Crystal; Space group; Case; Theory; Remark; Result; measured
Pd6AuSb2; C2/m; neutral Sb vacancy, 36-atom cell; HSE06; -; density of states within about 0.4 eV of the Fermi level 0.321 states/eV per atom; -
FrLi2As; Pmmn, #59; -; HSE06; -; "calculated smallest direct gap 0.941 eV; hole mass (harmonic mean over directions) 0.412 m_e"; -
MgGa(11-20); P-6m2, #187; 9.5 Å thick film; HSE06; -; calculated band gap 0.00 eV; -
Y5CS5(0 1 0); C2/m, #12; 8.1 Å thick film; HSE06; -; density of states within about 0.2 eV of the Fermi level 0.284 states/eV per atom; -
Ca3Pt2Au; Cmmm; (100) surface, 7.4 Å film; v2-sregTM; -; density of states within about 0.2 eV of the Fermi level 0.337 states/eV per atom; -
Ti8Cd3Cu; C2/m, #12; -; r2SCAN; -; "density 6.199 g/cm³; mean distance to the nearest neighbour 2.810 Å; lattice constant a 8.033 Å; lattice constant b 8.005 Å; lattice constant c 6.830 Å; β of the conventional cell 107.1 °"; -
Al6C3N2; R-3m, #166; tellurium incorporated on the nitrogen sublattice, 1/8 substitution; HSE06; doubtful; "net spin moment of the cell 0.500 μB; largest spin moment on one atom 0.016 μB"; -
Ca4AlSn3(1 0 1); I4/mcm, #140; 10.6 Å thick film; PBEsol; -; electron affinity 3.27 eV; -
AlB2P2As; P21; -; BEEF-vdW; -; "calculated widest gap near the Fermi level 0.482 eV; calculated gap between filled and empty levels 0.482 eV"; -
MoGeO4; I41md, #109; neutral germanium monovacancy, 24-atom supercell, elemental reference states; PBEsol; doubtful; defect formation energy 1.75 eV; -
Mo3S2Se4; -; neutral selenium monovacancy (site 1 of 4) in a sheet, 27-atom host supercell; r2SCAN; doubtful; electron affinity 4.48 eV; -
1T-HfTe2; -; -; rVV10; -; "lattice constant a 4.011 Å; lattice constant c 6.758 Å"; a = 3.949, c = 6.651 Å (octahedral coordination)